DFT results

ZrS3 in P21/m, No. 11, under uniaxial strain of -1% in the [100] direction by HSE06+D3 -> maximum distance from Zr to its first-shell neighbors 2.696 angstrom, mean transverse normal strain 0.211 %
beta-ZrSi in Cmcm, No. 63, under uniaxial strain of +2.4% in the [010] direction by DFT-r2SCAN -> maximum distance from Zr to its first-shell neighbors 2.950 angstrom, mean transverse normal strain -0.426 %